r²SCAN gives TiMoC2 (space group P63/mmc) a bulk modulus of 317 GPa.